Q: What does rev-vdW-DF2 give for the band of the bend of CH bonded to two C and Hf (mixed with the C-C stretch of CH bonded to two C and Hf; skeletal bend at Hf bonded to six C and two O; the 4th highest in wavenumber of 7 such; one mode per cell) at the reacting site after the step O-H* + Hf(MeCp)2Me(OMe) → O-Hf(MeCp)Me(OMe)* + MeCpH on hydroxylated α-cristobalite SiO₂(101) (single silanols, 4.9 OH/nm²) (1.6 nm² per periodic cell) (remark: such values missed their lab check in r2SCAN+rVV10; the product may have lower forms)?
A: The band position (harmonic approximation) is 929 cm^-1.